Computed values

formula; space group; system; method; remark; result
BaO₆Sc₂Sn; P4/mmm; -; DFT-PBEsol; -; density of states within about 0.2 eV of the Fermi level 0.693 states/eV per atom
TaReMo2P4; Pmm2; -; LDA+SOC; -; density of states within about 0.2 eV of the Fermi level 0.395 states/eV per atom
ClGaInSb; P3m1; -; LDA (VWN); -; density of states within about 0.2 eV of the Fermi level 0.283 states/eV per atom
AsSb₃; Cm; +0.5% biaxial strain in the (100) plane; DFT (LDA); doubtful; density of states within about 0.2 eV of the Fermi level 0.130 states/eV per atom
CoNiSi₄; R-3m; +2% biaxial strain in the (0001) plane, other dimensions held; DFT-PBEsol; -; "density of states within about 0.2 eV of the Fermi level 0.198 states/eV per atom; energy relative to the unstrained cell 13.04 meV/atom; mean in-plane stress, positive in tension 7.871 GPa"
HfVC; P3m1; on the lattice of TaVC; DFT-PBE; -; "density of states within about 0.2 eV of the Fermi level 1.016 states/eV per atom; mean Fermi velocity 2.504 10⁵ m/s"
Ge₂MoNi₃Si₂; Pm; -; DFT-PBE; -; density of states within about 0.2 eV of the Fermi level 0.523 states/eV per atom
AlCu; Pm-3m; on the lattice of RhAl; DFT-PBE; -; "density of states within about 0.2 eV of the Fermi level 0.345 states/eV per atom; mean Fermi velocity 8.950 10⁵ m/s"